r2SCAN gives orthorhombic CaEuRh2Sn4 (Amm2, orthorhombic) a quadrupole coupling size (Eu) of 239 MHz and a highest NQR line (Eu) of 64.4 MHz.
r2SCAN+rVV10 gives monoclinic NaLi2ScBr6 (C2, monoclinic) a quadrupole coupling size (Sc) of 1.71 MHz and a highest NQR line (Sc) of 0.364 MHz.
r2SCAN predicts that trigonal Cs2CaRuH6 (P-3m1, trigonal) has a quadrupole coupling size (Ca) of 10.7 MHz, a highest NQR line (Ca) of 2.29 MHz, a field gradient Vzz (Ru) of 3.40 ×10²¹ V/m², a field gradient's asymmetry (Ru) of 0.00, a quadrupole coupling size (Ru) of 37.9 MHz and a highest NQR line (Ru) of 11.4 MHz.
r2SCAN gives LaPdZnGe2 (I-4m2) a quadrupole coupling size (Pd) of 45.2 MHz, a highest NQR line (Pd) of 13.6 MHz, a field gradient Vzz (Zn) of -1.91 ×10²¹ V/m², a field gradient's asymmetry (Zn) of 0.00, a quadrupole coupling size (Zn) of 5.64 MHz and a highest NQR line (Zn) of 1.69 MHz.
r2SCAN predicts that monoclinic CaCoN3 (C2/m, monoclinic) has a quadrupole coupling size (Co) of 92.3 MHz and a highest NQR line (Co) of 19.2 MHz.
r2SCAN predicts that orthorhombic NbNiRuPt (Pmmm, orthorhombic) has a quadrupole coupling size (Ni) of 8.36 MHz, a highest NQR line (Ni) of 4.68 MHz, a field gradient Vzz (Ru) of -5.89 ×10²¹ V/m², a field gradient's asymmetry (Ru) of 0.92, a quadrupole coupling size (Ru) of 65.5 MHz and a highest NQR line (Ru) of 17.6 MHz.
r2SCAN+rVV10 predicts that La3SbS2 (Immm) has a quadrupole coupling size (S) of 1.81 MHz and a highest NQR line (S) of 0.943 MHz.
r2SCAN gives hexagonal Eu3MnAlS7 (P63, hexagonal) a quadrupole coupling size (Al) of 1.26 MHz and a highest NQR line (Al) of 0.377 MHz.
r2SCAN gives rhombohedral Rb2Ca(SeO3)2 (R-3m, rhombohedral) a quadrupole coupling size (Ca) of 1.26 MHz, a highest NQR line (Ca) of 0.269 MHz, a field gradient Vzz (Se) of -33.5 ×10²¹ V/m², a field gradient's asymmetry (Se) of 0.00, a field gradient Vzz (O) of 13.5 ×10²¹ V/m² and a field gradient's asymmetry (O) of 0.09.
r2SCAN+U+rVV10 predicts that monoclinic GdCrBr6 (C2, monoclinic) has a quadrupole coupling size (Cr) of 2.23 MHz and a highest NQR line (Cr) of 1.15 MHz.
r2SCAN predicts that tetragonal ZrMoN (P4/nmm, tetragonal) has a quadrupole coupling size (Mo) of 0.592 MHz, a highest NQR line (Mo) of 0.178 MHz, a field gradient Vzz (N) of 1.44 ×10²¹ V/m², a field gradient's asymmetry (N) of 0.00, a quadrupole coupling size (N) of 0.714 MHz and a highest NQR line (N) of 0.535 MHz.
r2SCAN predicts that orthorhombic SrPd2Au10 (Fmmm, orthorhombic) has a quadrupole coupling size (Pd) of 88.5 MHz and a highest NQR line (Pd) of 25.2 MHz.
r2SCAN gives tetragonal Co2CuAl3 (P4/mmm, tetragonal) a quadrupole coupling size (Cu) of 4.75 MHz and a highest NQR line (Cu) of 2.38 MHz.
r2SCAN predicts that tetragonal V2CrPd (P4/mmm, tetragonal) has a quadrupole coupling size (Cr) of 8.19 MHz, a highest NQR line (Cr) of 4.09 MHz, a field gradient Vzz (Pd) of -2.99 ×10²¹ V/m², a field gradient's asymmetry (Pd) of 0.00, a quadrupole coupling size (Pd) of 47.8 MHz and a highest NQR line (Pd) of 14.3 MHz.
r2SCAN predicts that trigonal InGaWO6 (P-31c, trigonal) has a quadrupole coupling size (O) of 2.68 MHz and a highest NQR line (O) of 0.715 MHz.
r2SCAN+rVV10 gives monoclinic BaAcAlS4 (P21/m, monoclinic) a quadrupole coupling size (Al) of 2.18 MHz, a highest NQR line (Al) of 0.643 MHz, a field gradient Vzz (Ac) of -20.3 ×10²¹ V/m² and a field gradient's asymmetry (Ac) of 0.83.